Simulation summary

## F-exchanged α-quartz SiO2(0001) (9.7 geminal silanols per nm², 6.3 OH→F exchanges per nm²), one impact of a neutral 25 eV Ar atom, incident along the normal, aimed at a point 0.1 Å from the highest Si atom, on a line that passes 1.10 Å from F 0.1 Å above the top and 1.50 Å from O 0.4 Å below the top, slab at 0 K, depths below the host's highest atom, negative above it
r²SCAN molecular dynamics results
remark: the total energy wasn't well conserved; one trajectory, not a mean
instantaneous projectile kinetic energy (t = 1.2 fs): 25.02 eV
instantaneous projectile kinetic energy (t = 7.1 fs): 24.87 eV
instantaneous projectile kinetic energy (t = 13 fs): 23.45 eV
instantaneous projectile kinetic energy (t = 20.4 fs): 15.51 eV
instantaneous projectile kinetic energy (t = 30.4 fs): 4.60 eV
instantaneous projectile kinetic energy (t = 54.1 fs): 1.01 eV

## dimer-reconstructed Si(100)-(2×1) surface with each dimer atom capped by one H, etch step F2(g) → 2 F (together on a further Si), with the surface's Si-Si and Si-H parted, and Si-H formed (the first reaction of F2 near the Si-Si dimer bond of (*Si)2(*SiH)SiF), 1.18 nm² surface cell
r²SCAN+rVV10 results
remark: not checked against measurements
binding energy of the reactant on the surface before reaction (negative if bound): -0.14 eV

## Al-Mo co-doped m-HfO2 (P21/c), 12.5 cat% Al and 6.25 cat% Mo, zero pressure, one Hf26Al4Mo2O64 SQS
HSE06 on r²SCAN+rVV10 geometries results
remark: not checked against measurements
calculated band gap Eg (counting any defect levels): 3.13 eV

## atomic N adsorbed on Ir(111) precovered with 3.9 N per nm², 1.03 nm² cell
rev-vdW-DF2 results
remark: this method missed its lab check on clean surfaces
formation energy (reference species: NH3(g), H2(g)): 1.02 eV
adsorption energy relative to that on the clean surface (positive = destabilized): 0.52 eV